Calculated properties

Compound	System	Method	Remark	Result
InP (F-43m) with Cd on 1.56% of the In sites (3.1×10²⁰ cm⁻³)	periodic array of neutral dopants, at the undoped r2SCAN+rVV10 lattice, no spin-orbit coupling	LAK on r2SCAN geometries	not checked against measurements	hole Fermi energy (Ev − EF) with the acceptors replaced by host atoms and their holes compensated by jellium 0.105 eV
amorphous In-Ga-Zn oxide (In:Ga:Zn = 5:1:3)	In atom (bonded to 5 O; 2.44 Å from the defect) at interstitial H (charge -1; as a hydroxyl; nearest metals In at 2.4 Å, In at 2.6 Å, In at 2.6 Å, Ga at 2.7 Å and In at 3.0 Å)	r2SCAN	such values missed their lab check, which had only other elements; a learned potential made the glass; the structure isn't a minimum in HSE06; it may ionize in a larger cell; metals trap two of the electrons, and in HSE06 such forms are almost never as stable as charge +1	C_Q (e²qQ/h) of ¹¹⁵In -86 MHz; quadrupolar asymmetry 0.21
amorphous form of InGaZnO4	Ga atom (bonded to 4 O; 3.55 Å from the defect) at an O vacancy holding one H (charge +1; as H on metal; the missing O was bonded to 1 Ga and 3 Zn; nearest metals Zn at 1.8 Å, Zn at 1.9 Å, Zn at 2.6 Å, Ga at 3.0 Å and In at 3.4 Å)	HSE06 on r2SCAN geometries	such values missed their lab check; a learned potential made the glass	C_Q(⁷¹Ga) 19.5 MHz
free-standing monolayer WSi2N4	-	HSE06	-	calculated electronic band gap 2.64 eV
gaseous W(O)H⁻	triplet, anion of: hydridooxotungsten	r2SCAN-D4//ωB97X-D3(BJ)	-	E_elec(S = 2) − E_elec(S = 1) 0.07 eV
gas-phase protolysis Ru(dmpd)2 + HCOOH → Ru(HCOO)(dmpd) + Hdmpd	Hdmpd: 2,4-dimethyl-1,3-pentadiene, dmpd: 2,4-dimethylpentadienyl	transition-state theory with Eckart tunneling on ωB97M-V//ωB97X-D3(BJ)	this method missed its lab check on rates; part of the path wasn't followed, so the barrier may be higher	log10 k at 100 °C (high-pressure limit, k in cm³ molecule⁻¹ s⁻¹) -20.6; log10 k at 200 °C (high-pressure limit, k in cm³ molecule⁻¹ s⁻¹) -19.4; log10 k at 300 °C (high-pressure limit, k in cm³ molecule⁻¹ s⁻¹) -18.6; log10 k at 400 °C (high-pressure limit, k in cm³ molecule⁻¹ s⁻¹) -18.0
bare Mo(110)	Cl atom (bonded to 3 Mo of the surface; one of 2 alike) of the adsorbed product of the step MoO2Cl* → MoO2* + Cl* (earlier: MoO2Cl2 dissociates at its bond to Cl), coverage 0.89 per nm²	PBEsol ΔSCF on r2SCAN+rVV10 geometries	its lab check passed, but had no case like this; the product may have lower forms	Fermi-referenced Cl 2p3/2 XPS binding energy calibrated to a single measured peak 199.48 eV
Hf-substituted InGaZnO4 (R3m, 11.1% of the Zn sublattice, 1.4×10²¹ cm⁻³)	Ga/Zn layer-ordered crystal, periodic neutral dopants, pristine r2SCAN cell, no SOC	TASK on r2SCAN geometries	not checked against measurements	Fermi energy referenced to the CBM (RBA, dopant-free host, same electron density) 1.793 eV; rigid-band density of states at the Fermi level of the undoped host at the same electron concentration 3.1e+21 per eV per cm³